CaNi2Ga in P63/mmc, (10-10) surface, 10.6 Å film / HSE06 (remark: doubtful) / density of states within about 0.2 eV of the Fermi energy 0.587 states/eV per atom
PtNi8 in I4/mmm, no. 139, (110)-oriented surface, 10.6 Å film / r2SCAN / density of states within about 0.2 eV of the Fermi energy 1.197 states/eV per atom / spin polarisation near the Fermi level -78.29 % / max. atomic spin moment ms 0.929 μ_B
TiMoSi in Pnma, (001) surface, 8.0 Å film / r2SCAN / density of states within about 0.2 eV of the Fermi energy 0.575 states/eV per atom
BaPdZnAl in R3m, no. 160, (11-20)-oriented surface, 6.5 Å film / WC / density of states within about 0.2 eV of the Fermi energy 0.477 states/eV per atom
V3Mo2Rh in P4/mmm, no. 123, (110)-oriented surface, 8.6 Å film / r2SCAN / density of states within about 0.2 eV of the Fermi energy 1.076 states/eV per atom
ordered W0.5Mo0.5Pt2 in P4/mmm, no. 123, (110)-oriented surface, 5.8 Å film / rev-vdW-DF2 / density of states within about 0.2 eV of the Fermi energy 0.983 states/eV per atom
Y3Co2Ni in P4/mmm, no. 123, (110)-oriented surface, 9.4 Å film / WC / density of states within about 0.2 eV of the Fermi energy 0.930 states/eV per atom / spin polarisation near the Fermi level -34.02 % / max. atomic spin moment ms 0.792 μ_B
Mg3Ir2Ag, (110) film, about 11 Å thick (on the ordered crystal's own axes), with Au for the outermost Ag / HISS / density of states within about 0.2 eV of the Fermi energy 0.236 states/eV per atom